Simulation summary

tetragonal Ba2ZrS2Te2 (I4/mmm), +1.5% [001] uniaxial strain; hybrid DFT (HSE06); average volume per atom 31.9 Å³/atom
Mn2Fe3Co3 (R-3m); MEAM (force field); frequency of the lowest Γ-point optical mode (negative values denote imaginary frequencies) 41.43 cm⁻¹
trigonal GeC (P3m1); DFT (r2SCAN); E_f 0.83 eV per atom
monoclinic SrCaFeN2 (C2/m), -2.25% strain along the [100] axis, no transverse cell relaxation; MS2; computed energy gap 1.05 eV
KBaHgBi (F-43m); DFT (PBEsol); C44 17.46 GPa; Poisson's ratio (Voigt–Reuss–Hill average) 0.243; isotropic aggregate V_P 2.535 km/s; polycrystalline transverse sound velocity 1.477 km/s; elastic-constant Debye temperature T_D 148.6 K
tetragonal Ag2LiSbS4 (I-42m); PET-OMAD-S+D3(BJ) (machine-learned potential); average volume per atom 21.9 Å³/atom
orthorhombic MnCo4Ga3 (Pmmm); N12; DOS within ~0.2 eV of E_F 0.542 states/eV per atom; spin polarisation near the Fermi level 37.17 %; largest single-site spin moment (m_max) 2.924 μB
cubic Mg6MnO8 (Fm-3m), -1% [001] uniaxial strain; BEEF-vdW; largest single-site spin moment (m_max) 2.813 μB; strain energy per atom 0.745 meV/atom; axial stress under uniaxial loading (tensile positive) -2.165 GPa